Computed values

| Formula | Space group | System | Theory | Calculated band gap Eg [eV] |
|---|---|---|---|---|
| Pb5S3Se2 | R-3m | -3% uniaxial strain along [0001] | CAM-B3LYP | 2.92 |